Calculated properties

V_Ge near the SiO2/Si0.5Ge0.5(001) interface with Si0.5Ge0.5 coherently strained to Si, 2.0 Å into the Si0.5Ge0.5 from interface 2, at a site bonded to 1 Ge + 3 Si
functional: r2SCAN
remark: one site in one model; one charge is only metastable; the defect moves or rebonds away from this site; a nearby site is lower; a lower state of another sort isn't counted; includes a wider rearrangement of the stack; its rebonding leaves an atom further out short of a bond; not converged with the cell's size; the same calculation in HSE06 missed its lab check
(-2/-3) charge transition level above the VBM of Si0.5Ge0.5: 0.46 eV

Ge vacancy near the pseudomorphic Si0.5Ge0.5/Si(001) interface, 3.5 Å into the Si0.5Ge0.5 from interface 1
functional: TASK
remark: one site in one model; the same calculation in HSE06 missed its lab check
(-1/-2) charge transition level above the VBM of Si0.5Ge0.5: 0.22 eV